DFT results

formula, symmetry, system, method, remark, result
"C dangling bond (backed by three Si, a C adatom over a second-layer C) with added H near the interface of SiO2 on the polar faces of 4H-SiC (model 2)", -, "0.4 Å deep in amorphous SiO2 measured from interface 1, SiO2 on the (0001) Si face of 4H-SiC", HSE06, one site in one model; a lower structure may be missing; the defect moves or rebonds away from this site; this method missed its lab check, binding energy (positive if bound) relative to a free H atom (charge +1 before and after) 2.09 eV; binding energy (positive if bound) relative to a free H atom (Fermi level at the VBM of 4H-SiC) 3.60 eV
surface reaction SiSiSi_ads → Si2_ads + Si_ads on single-crystal Mo(110), -, -, rev-vdW-DF2, "this method missed its lab check; no saddle, as the path falls straight to the products", energy of the proposed path's top above the adsorbed reactant 0.53 eV
orthorhombic Ni3Y2Si5, Ibam, "DFT-r2SCAN optimised structure, c0 < a0 < b0", r2SCAN with spin–orbit coupling + Boltzmann transport with a constant mean free path, the same calculation in r2SCAN missed its lab check, ordinary weak-field Hall coefficient at 295 K (negative if electron-like) (field along a) 5.91 ×10⁻¹⁰ m³/C; ordinary weak-field Hall coefficient at 295 K (negative if electron-like) (field along b) 9.81 ×10⁻¹⁰ m³/C; ordinary weak-field Hall coefficient at 295 K (negative if electron-like) (field along c) 11.1 ×10⁻¹⁰ m³/C; ordinary weak-field Hall coefficient at 295 K (negative if electron-like) (averaged over directions) 8.93 ×10⁻¹⁰ m³/C
SiO2 film on the Si(110) substrate, -, O atom (bonded to 2 Si at 1.61 to 1.64 Å with an angle of 137°; 2.6 Å from the defect's centre; 5.4 Å into the amorphous SiO2 from the interface) at an O vacancy (charge 0; 4.7 Å into the amorphous SiO2 from the interface) in a stack, HSE06 ΔSCF, atoms' shifts narrowly missed their lab check; one small model of the interface, core-level O 1s binding-energy shift (relative to the mean line inside the amorphous SiO2 without the defect) -0.12 eV
"NH3-assisted Si(NH2)3-NH2 + H2O reaction (aqueous Si–N cleavage, silicon nitride cluster model)", -, "3 additional explicit water molecules, 1 M etchant, associative mechanism", ωB97M-V/C-PCM//B3LYP-D4, this method missed its lab check; the change with temperature is unreliable; ωB97M-V's Si-N barriers are far below those from measured etch rates, "log10 of the Eyring rate per bond in s⁻¹ (80 °C, 1 mol/L of etchant) -0.4"
P21/c monoclinic phase of HfO2 with Pb dopants at 6.25% of cation sites and charge-neutralizing O vacancies at 3.12% of sites, -, "σ = 0, single SQS configuration, Hf30Pb2O62", PBEsol, not checked against measurements, shortest edge of the pseudocubic cell 5.101 Å; middle edge of the pseudocubic cell 5.175 Å; longest edge of the pseudocubic cell 5.305 Å
Σ7 (321)[-111] symmetric tilt grain boundary in fcc Ag, -, -, r²SCAN, not checked against measurements, work of separation 1.64 J/m²
gas-phase DEA channel Ni(CO)2(py) + e⁻ → Ni(CO)2⁻ + py, -, py: pyridine, PBE0-D3(BJ)//ωB97X-D3(BJ), not checked against measurements; the double hybrid and the other functionals disagree, thermochemical threshold energy at 0 K 0.40 eV
gas-phase DEA pathway from Zn(OAc)2 to the fragment anion OAc⁻ and its neutral counterpart Zn(OAc), -, -, ωB97M-V//ωB97X-D3(BJ), not checked against measurements, thermochemical threshold energy at 0 K 1.29 eV
reaction [WO3(O2)]²⁻ + H2O2 ⇌ [WO(O2)2(OH)2]²⁻ in aqueous solution, -, "ligand, in any protonation state: peroxide", r2SCAN-D4/SMD//B3LYP-D4 with no outer waters, "not checked against measurements, and ωB97M-V/SMD's mean absolute error on binding constants is 8.1 log units", log10 of the equilibrium constant at 25 °C 4.3
theta-Al2O3, C2/m, "Cl migration by the interstitial mechanism, path: the lowest for long-range travel along one line, charge -1", PBEsol, not checked against measurements, migration barrier 0.37 eV; migration volume (positive if pressure raises the barrier) 1.8 Å³; slope of the migration barrier with tensile biaxial strain in the (001) plane -187 meV/%; slope of the migration barrier with tensile strain under uniaxial stress along [100] -177 meV/%
gaseous SiBr3I⁻, -, "doublet, anion of: tribromoiodosilane", ωB97X-D3(BJ), -, Hirshfeld charge on the Si atom 0.11 e; least positive Hirshfeld charge on one Br atom -0.30 e; most positive Hirshfeld charge on one Br atom -0.22 e; Hirshfeld charge on the I atom -0.36 e; Hirshfeld spin population on the Si atom 0.38; lowest Hirshfeld spin population on one Br atom 0.05
gaseous Co(thd)2, -, "thd: 2,2,6,6-tetramethyl-3,5-heptanedionato", r2SCAN-D4//PBE0-D3(BJ), -, energy of the doublet relative to the quartet 9.0 kJ/mol
cubic Ni (nickel), Fm-3m, "Ni-site Mo impurity at the edge dislocation (b = 1/2⟨110⟩), Burgers vector b = 1/2⟨110⟩, ξ = ⟨112⟩, glide on (111), linear defect density of 1 per 8.7 Å", RPBE, -, distance from Mo to its nearest atom (at the core) 2.46 Å; Löwdin charge of Mo (at the core) -0.10 e; Hirshfeld moment of Mo (at the core) 0.15 μB; distance of its best site from the core's centre 1.2 Å; excess Voronoi volume of its best site in the clean core 5.1 %
adsorbate layer of NH2 on CoSi2(111) with Si termination, -, 1.12 nm² surface supercell, rev-vdW-DF2, not checked against measurements, "mean formation energy per adsorbate (0.9 per nm², against NH3(g) and H2(g)) -0.86 eV; mean formation energy per adsorbate (3.6 per nm², against NH3(g) and H2(g)) -0.74 eV; mean formation energy per adsorbate (5.4 per nm², against NH3(g) and H2(g)) -0.70 eV; mean formation energy per adsorbate (8.1 per nm², against NH3(g) and H2(g)) -0.67 eV"
tetragonal ZnP4 (zinc tetraphosphide), P41212, -, optB88-vdW//rev-vdW-DF2, not checked against measurements, energy of formation (from solid Zn and black phosphorus) -0.12 eV/atom